Calculated properties

DFT-r2SCAN predicts that Pt2ZrY (P21/m, monoclinic) has a real part of the relative permittivity at 633 nm of 2.4 and an imaginary part of the relative permittivity at 633 nm of 12. DFT-r2SCAN predicts that Mo8Nb (I4/mmm, tetragonal) has a real part of the relative permittivity at 633 nm of -1.3 and an imaginary part of the relative permittivity at 633 nm of 30. DFT-r2SCAN gives RhVTa2 (P4/mmm, tetragonal) a real part of the relative permittivity at 633 nm of -3.6 and an imaginary part of the relative permittivity at 633 nm of 30. DFT-r2SCAN predicts that MoNi3Te4 (P-43m, cubic) has a real part of the relative permittivity at 633 nm of 7.0 and an imaginary part of the relative permittivity at 633 nm of 18. DFT-r2SCAN predicts that Sn3Au2Sr (C2/m, monoclinic) has a real part of the relative permittivity at 633 nm of -2.8 and an imaginary part of the relative permittivity at 633 nm of 20. r²SCAN+rVV10 gives Y3HfBi5 (P63/mcm) a real part of the relative permittivity at 633 nm of 9.4 and an imaginary part of the relative permittivity at 633 nm of 25. DFT-r2SCAN gives CrZrP (P4/nmm, tetragonal) a real part of the relative permittivity at 633 nm of 3.7 and an imaginary part of the relative permittivity at 633 nm of 20. DFT-r2SCAN gives Al3Ag4MgBa2 (P-4m2, tetragonal) a real part of the relative permittivity at 633 nm of -11 and an imaginary part of the relative permittivity at 633 nm of 15.